Cu-site Ga in amorphous Cu50Ta50, site average / RPBE on r2SCAN geometries (remark: the same calculation in r2SCAN missed its lab check; a learned potential made the glass; only 2 sites gave a value; sites were chosen for an easy hop of the host's atom) / ΔE_a vs Cu self-diffusion, vacancy hop (barrier difference − binding): -0.24 eV